First-principles data

## reaction of adsorbed HBr with adsorbed O to give adsorbed OH and adsorbed Br on the Si-terminated (112) surface of tetragonal MoSi₂
rev-vdW-DF2 results
remark: the surface itself rearranges
r(Br···H) of the scissile bond in the transition structure: 1.55 angstrom
r(H···O) of the newly forming bond in the transition structure: 1.48 angstrom
ν_imag of the transition state (magnitude, slab frozen): 49 cm^-1
net QTAIM charge on the adsorbate in the transition state: -1.60 e
ZPE correction to E_a,fwd: 0.00 eV